Computed values

| Compound | Space group | Theory | Formation energy per atom [eV atom⁻¹] |
|---|---|---|---|
| Ga3AuAg4Ba2 | P-4m2 | r²SCAN | -0.32 |
| CrSc2Tl3Te6 | C2/m | r²SCAN+rVV10 | -0.84 |
| ScFeCoP2 | I-4m2 | r²SCAN | -0.90 |
| Sr3Si5 | Fdd2 | r²SCAN | -0.43 |